scalar-relativistic PBE0 gives a single gas-phase pair of neutral Pd and Re atoms (vs. Ecm, classical scattering on the repulsive part of V(r), lowest state found) (remark: not checked against measurements) a σMT(E = 100 eV) of 4.94 Å², a σMT(E = 300 eV) of 3.33 Å², a σMT(E = 1000 eV) of 1.99 Å² and a σMT(E = 3000 eV) of 1.13 Å².
scalar-relativistic CCSD(T) predicts that an isolated pair of neutral B and Cu atoms (lowest electronic state found, classical scattering by the repulsive part of the potential, by centre-of-mass energy) (remark: not checked against measurements) has a σMT(E = 100 eV) of 1.79 Å², a σMT(E = 300 eV) of 1.02 Å², a σMT(E = 1000 eV) of 0.456 Å² and a σMT(E = 3000 eV) of 0.184 Å².